Simulation summary

We ran r²SCAN+rVV10 on CrSb(10-11) (P6_3/mmc) grown on BaS3(100) (P-42_1m) and found that its shortest distance across is 2.31 Å and its interface dipole is -0.49 eV.